Computed values

Task: estimate the LDA result for ZnAlSbTe [R3m, no. 160].
Answer: electron band mass 0.10 m₀

Q: What does GGA-PBEsol give for ScZrRuPt [F-43m, no. 216] (+2% biaxial strain parallel to (001))?
A: The volume is 17.1 Å^3/atom.